DFT results

Zr at the Σ17 (410)[001] symmetric tilt grain boundary in fcc Cu (one solute atom per 0.79 nm²) was studied in r²SCAN (remark: this method missed its lab check), where its segregation energy at the preferred site with respect to the substitutional position in bulk Cu (negative = exothermic) equals -1.80 eV.